With hybrid DFT (HSE06), we obtain for InGaBSb3 in Cm (remark: doubtful: it includes the strain energy of another functional's geometry) a ΔHf of 0.08 eV atom⁻¹.
With DFT (r2SCAN), we obtain for SrZnO2 in Cmcm (on the lattice of BaZnO2) a lowest zone-center optical phonon frequency (negative if imaginary) of 26.45 1/cm, a one-third of the trace of the high-frequency dielectric tensor of 3.930 and a n_avg (long-wavelength limit, mean over directions) of 1.982.